DFT results

According to HSE03, the (112̄0) surface plane of Al₂PAs (R3m, rhombohedral) (slab thickness = 5.9 Å) has an E_vac − E_VBM of 5.79 eV. According to optB88-vdW, the (112̄0) surface plane of GaAlNAs (P3m1, trigonal) (slab thickness = 5.4 Å) has an E_vac − E_VBM of 5.34 eV. At the GGA-PBE level, the (112̄0) surface plane of LiCuHBr (R3m, rhombohedral) (slab thickness = 5.6 Å) shows an E_vac − E_VBM of 5.14 eV. At the HSE06@PBE level, the (112̄0) surface plane of AlBNAs (R3m, rhombohedral) (slab thickness = 4.9 Å) (remark: doubtful: the step to a band edge, which was taken from another method's bands, may not hold here) shows an E_vac − E_VBM of 5.34 eV. At the PBE+D3(BJ) level, a sheet of HfSSe (P3m1) (3 layers) shows an E_vac − E_VBM of 5.72 eV. According to WC, a sheet of CdCl2-type CoCl2 (R-3m) (3 layers) has an E_vac − E_VBM of 6.19 eV. At the RPBE level, the (112̄0) surface plane of BAlAsSb (R3m, rhombohedral) (slab thickness = 7.7 Å) shows an E_vac − E_VBM of 4.87 eV. According to r2SCAN+D3(BJ), the (001) surface of CdO (Fm-3m) (11.8 Å film) has an E_vac − E_VBM of 4.98 eV.